Computed values

Compound	Symmetry	Case	Theory	Remark	Result
GaBPSb	I2_12_12_1, orthorhombic	-	HSE06	-	volume 19 Å³ per atom
ordered Ga0.625Al0.375P	P3m1, trigonal	-	PBEsol	-	formation energy -0.5 eV per atom
PbSn5Te6	C2/m, monoclinic	-	PBEsol	without LO-TO splitting	highest zone-center phonon 119 cm⁻¹
Ba2SrS3	Immm, orthorhombic	-	HSE06	-	computed smallest direct gap 3.306 eV; hole mass (harmonic mean over directions) 0.557 m_e
NbRhNi4	F-43m, cubic	-	r²SCAN+rVV10	-	formation energy -0.3 eV per atom
I8Br3Cl	P1, triclinic	-	HSE06+D3(BJ)	-	formation energy -0.4 eV per atom
Lu2InBiO6	R3, rhombohedral	-	PBEsol	without LO-TO splitting	highest zone-center phonon 592 cm⁻¹
WFeCoSi	F-43m, cubic	lattice fixed to that of NbFeCoSi	r2SCAN	-	mean distance to the nearest neighbour 2.528 Å; mean distance from the W site to its 8 nearest neighbours 2.528 Å